Computed values

optB88-vdW//rev-vdW-DF2 gives CH3CH(CH3)OH* → CH3CH(CH2)OH* + H* on Ru(0001) already carrying 9.8 × 10¹⁴ O adatoms/cm² (in-plane cell area 1.02 nm²) (remark: the same calculation in rev-vdW-DF2 missed its lab check on clean surfaces' barriers; the barrier may be too high, as the path starts above the reactants' lowest state; any barrier to entering the layer is left out) an ETS relative to the gas-phase reactant of -0.23 eV.

optB88-vdW//rev-vdW-DF2 predicts that the reaction Rh(C2H4)2(acac)* → Rh(C2H4)(acac)* + C2H4* on Rh(111) precovered with 10.2 O per nm² (1.57 nm² cell, acac: acetylacetonate) (remark: the same calculation in rev-vdW-DF2 missed its lab check on clean surfaces' barriers; any barrier to entering the layer is left out) has an ETS relative to the gas-phase reactant of -0.80 eV.

r2SCAN+rVV10//rev-vdW-DF2 gives bond scission in HCOOH* to give HCO* and OH* on Mo(321) with a pre-existing C6H6 adlayer of density 1.2 nm⁻² (in-plane cell area 1.67 nm²) (remark: the same calculation in rev-vdW-DF2 missed its lab check on clean surfaces' barriers; any barrier to entering the layer is left out) an ETS relative to the gas-phase reactant of -1.83 eV.

RPBE//rev-vdW-DF2 gives the reaction Ir(EtCp)(chd)* → Ir(chd)* + (EtCp)* on Ir(111) precovered with 5.6 CO per nm² (1.61 nm² cell, chd: 1,3-cyclohexadiene) (remark: any barrier to entering the layer is left out; DFT didn't follow the whole path; the saddle is mainly another motion than the bond's breaking) an ETS relative to the gas-phase reactant of 2.81 eV.